Simulation summary

Q: What does PBE0-D3(BJ)//ωB97X-D3(BJ) give for the gas-phase oxidative addition of H2 to RhCl(PF3)2 to form RhH2Cl(PF3)2 (remark: the same calculation in ωB97M-V missed its lab check on transition metals' reaction enthalpies)?
A: The ΔH of reaction at 298 K is -38.5 kJ mol⁻¹.

Q: What does RPBE//PBE0-D3(BJ) give for the gas-phase reaction IrO3 → IrO2 + O (remark: not checked against measurements)?
A: The molar reaction enthalpy at 298 K is 463.6 kJ mol⁻¹.

Q: What does r²SCAN-D4//ωB97X-D3(BJ) give for TaI$_{5}$ + SiF$_{2}$ → Ta(SiF$_{2}$I)I$_{4}$ (insertion, gas phase) (remark: the same calculation in ωB97M-V missed its lab check on transition metals' reaction enthalpies; the bond is only partly broken in the product)?
A: The ΔH of reaction at 298 K is -130.1 kJ mol⁻¹.

Q: What does r²SCAN-D4//PBE0-D3(BJ) give for the gas-phase reaction Y(NEt2)3 → Y(NHEt)(NEt2)2 + C2H4 (remark: not checked against measurements)?
A: The enthalpy change of the reaction at 298 K is 92.2 kJ mol⁻¹.

Task: estimate the PBE0-D3(BJ) result for the gas-phase reaction CO → C + O (remark: not checked against measurements).
Answer: molar reaction enthalpy at 298 K 1059.1 kJ mol⁻¹ and molar reaction entropy at 298 K, 1 bar 122 J/(mol K)

Q: What does r²SCAN-D4//PBE0-D3(BJ) give for the gas-phase reaction TaI5 + NH3 → TaI4(NH2) + HI (remark: not checked against measurements)?
A: The enthalpy change of the reaction at 298 K is 13.5 kJ mol⁻¹.

Task: estimate the PBE0-D3(BJ) result for the gas-phase reaction AlMe2Cl + H2O → AlMeCl(OH) + CH4 (remark: not checked against measurements).
Answer: enthalpy change of the reaction at 298 K -131.1 kJ mol⁻¹ and ΔS of reaction at T = 298 K and p = 1 bar -18 J/(mol K)

Task: estimate the r²SCAN-D4//PBE0-D3(BJ) result for the gas-phase reaction ZnH(SiH3) → Zn + SiH4 (remark: not checked against measurements).
Answer: enthalpy change of the reaction at 298 K 16.2 kJ mol⁻¹

Task: estimate the ωB97M-V//PBE0-D3(BJ) result for the gas-phase reaction CH2CHCHCHCCH → CH2CHCHCCCH + H (remark: not checked against measurements).
Answer: molar reaction enthalpy at 298 K 425.0 kJ mol⁻¹

Task: estimate the ωB97M-V//PBE0-D3(BJ) result for the gas-phase reaction InEt3 → InHEt2 + C2H4 (remark: not checked against measurements).
Answer: enthalpy change of the reaction at 298 K 96.5 kJ mol⁻¹, Gibbs free energy change of the reaction at 298 K and 1 bar 51 kJ mol⁻¹, Gibbs free energy change of the reaction at 500 K and 1 bar 18 kJ mol⁻¹ and Gibbs free energy change of the reaction at 700 K and 1 bar -15 kJ mol⁻¹

Task: estimate the PBE0-D3(BJ)//ωB97X-D3(BJ) result for the bimolecular gas-phase exchange ScCl$_{3}$ + BH$_{3}$ → ScHCl$_{2}$ + BH$_{2}$Cl (remark: not checked against measurements).
Answer: ΔH of reaction at 298 K 119.2 kJ mol⁻¹

Q: What does ωB97M-V//PBE0-D3(BJ) give for the gas-phase reaction HCl → Cl + H (remark: not checked against measurements)?
A: The molar reaction enthalpy at 298 K is 431.5 kJ mol⁻¹.

Q: What does PW6B95-D3(BJ)//ωB97X-D3(BJ) give for the gas-phase ligand-exchange reaction Ni(CH2CHCH2)2 + AlCl3 → Ni(CH2CHCH2)Cl + Al(CH2CHCH2)Cl2 (remark: not checked against measurements)?
A: The ΔH of reaction at 298 K is 109.3 kJ mol⁻¹.

Task: estimate the ωB97M(2)//PBE0-D3(BJ) result for the gas-phase reaction BCl2(NEtMe) → BHCl2 + MeN=CHMe (remark: not checked against measurements).
Answer: enthalpy change of the reaction at 298 K 212.9 kJ mol⁻¹

Q: What does PW6B95-D3(BJ)//ωB97X-D3(BJ) give for the bimolecular gas-phase exchange SnCl$_{4}$ + SiH$_{2}$Cl$_{2}$ → SnHCl$_{3}$ + SiHCl$_{3}$ (remark: not checked against measurements)?
A: The ΔH of reaction at 298 K is -24.1 kJ mol⁻¹.

Q: What does r²SCAN-D4//PBE0-D3(BJ) give for the gas-phase reaction ZrEt(NMe2)3 → ZrH(NMe2)3 + C2H4 (remark: not checked against measurements)?
A: The enthalpy change of the reaction at 298 K is 120.1 kJ mol⁻¹.

Task: estimate the r²SCAN-D4//PBE0-D3(BJ) result for the gas-phase reaction WCp2H2 + NH3 → WCpH2(NH2) + CpH (remark: not checked against measurements).
Answer: enthalpy change of the reaction at 298 K 187.8 kJ mol⁻¹

Task: estimate the rev-vdW-DF2//PBE0-D3(BJ) result for the gas-phase reaction Zn(C2H5)Cl → ZnHCl + C2H4 (remark: not checked against measurements).
Answer: molar reaction enthalpy at 298 K 102.8 kJ mol⁻¹

Q: What does PW6B95-D3(BJ)//ωB97X-D3(BJ) give for the gas-phase protolysis Zn(CH3)2 + CH3OH → Zn(CH3O)(CH3) + CH4?
A: The ΔH of reaction at 298 K is -60.9 kJ mol⁻¹.

Task: estimate the r²SCAN-D4//ωB97X-D3(BJ) result for the abstraction reaction HfCl$_{4}$ + SiH$_{3}$ → HfCl$_{3}$ + SiH$_{3}$Cl in the gas phase (remark: the same calculation in ωB97M-V missed its lab check on transition metals' reaction enthalpies; strong spin-orbit coupling is left out).
Answer: ΔH of reaction at 298 K 54.3 kJ mol⁻¹

Q: What does CCSD(T)//PBE0-D3(BJ) give for the gas-phase reaction SiH3Ph → SiH2 + C6H6 (remark: not checked against measurements)?
A: The enthalpy change of the reaction at 298 K is 222.9 kJ mol⁻¹.

Q: What does r²SCAN-D4//ωB97X-D3(BJ) give for the bimolecular gas-phase exchange Nb(CH$_{3}$)$_{3}$Cl$_{2}$ + Al(CH$_{3}$)$_{3}$ → Nb(CH$_{3}$)$_{4}$Cl + Al(CH$_{3}$)$_{2}$Cl (remark: not checked against measurements)?
A: The ΔH of reaction at 298 K is 19.4 kJ mol⁻¹.

Task: estimate the ωB97M(2)//PBE0-D3(BJ) result for the gas-phase reaction cyclo[C(CH2CH3)CH2CH2CH2CH2CH] → cyclo[C(CH2CH3)CHCH2CH2CHCH] + H2 (remark: not checked against measurements).
Answer: molar reaction enthalpy at 298 K 118.0 kJ mol⁻¹

Task: estimate the PW6B95-D3(BJ)//ωB97X-D3(BJ) result for the gas-phase reaction HfI4 + Si(OH)(OSiH3)3 → Hf(OSi(OSiH3)3)I3 + HI (second reactant: a molecular model of a lone silanol; surface modeled: silica) (remark: not checked against measurements).
Answer: ΔH of reaction at 298 K -39.5 kJ mol⁻¹